With r2SCAN+rVV10, we obtain for an O atom (in C2H6InO3; bonded to 2 O) of the adsorbed product of the step O-InMe2* + O3 → O-InMe(CH2-OOOH)* (earlier: InMe3 binds at O-H and loses Me as CH4) on α-cristobalite SiO2(101) with 4.9 single silanols per nm² (coverage 0.61 per nm²) (remark: the product may have lower forms) a shortest bond length O-O of 1.44 Å, a longest bond length O-O of 1.45 Å and a height above the adsorbate-free surface's top heavy atom of 2.2 Å.